Simulation summary

r²SCAN+rVV10 gives the band of the Si-O stretch of OH bonded to Hf and Si (one mode per cell) at the reacting site after the step O-HfCl3* + HCOOH → O-HfCl2(O2CH)* + HCl (earlier: HfCl4 binds at O-H and loses Cl as HCl) on α-cristobalite SiO2(101) with 4.9 single silanols per nm² (1.6 nm² cell) (remark: such values missed their lab check in r2SCAN+rVV10; the product may have lower forms) a harmonic frequency of 818 cm⁻¹ and a ν̃_harm with H replaced by ²H of 800 cm⁻¹.